DFT results

1. Hf2ZrSeTe5 (P3m1): HSE06+D3(BJ) density of states within about 0.4 eV of the Fermi level 0.183 states/eV per atom